First-principles data

compound; theory; ΔS_rxn at 298 K and 1 bar [J/(mol K)]; zero-point vibrational energy contribution to the heat of reaction [kJ mol⁻¹]
homogeneous gas reaction SiH₂I₂ + GeH₃ → SiH₂I + GeH₃I (abstraction route); ωB97X-D3(BJ); 10.6; 1.9